Calculated properties

When As(Si)-Zr(Si) in quartz (SiO2) (P3_221, #154) (charge 0, spin 1/2, about C1 symmetry, nucleus: O with 1 Si at 1.63 Å and 1 As at 1.79 Å, 1.79 Å from the atom with the most spin) is calculated with HSE06 (remark: this charge is never the stable one), the smallest-magnitude principal value of the ¹⁷O hyperfine tensor is -103 MHz, the oxygen-17 hyperfine interaction tensor eigenvalue with the middle absolute value is -103 MHz, the oxygen-17 hyperfine interaction tensor eigenvalue farthest from zero is -197 MHz and the core contribution to the ¹⁷O Fermi contact term is 24.2 MHz.

We ran HSE06 on Lu on Hf's site next to Ta on Hf's site in monoclinic HfO2 (P21/c) (charge +1, spin 1/2, about C1 symmetry, nucleus: O with 3 Hf at 2.03 to 2.16 Å, 2.74 Å from the atom with the most spin) and found that its smallest-magnitude principal value of the ¹⁷O hyperfine tensor is 0.22 MHz, its oxygen-17 hyperfine interaction tensor eigenvalue with the middle absolute value is 0.61 MHz, its oxygen-17 hyperfine interaction tensor eigenvalue farthest from zero is -31.7 MHz and its core contribution to the ¹⁷O Fermi contact term is 9.00 MHz.